Simulation summary

Q: What does r²SCAN give for PrCeLi2O2Se2 (space group P4mm, No. 99)?
A: The total magnetic moment without the Pr 4f contribution is 0.00 μB per formula unit.

Q: What does r²SCAN give for VCrNiIr (space group Pmmm)?
A: The size of the spin moment per vanadium atom with spin-orbit interaction included is 0.89 μ_B, the size of the spin moment per chromium atom with spin-orbit interaction included is 2.26 μ_B and the net spin moment μS from a spin-orbit calculation is 1.39 μB per formula unit.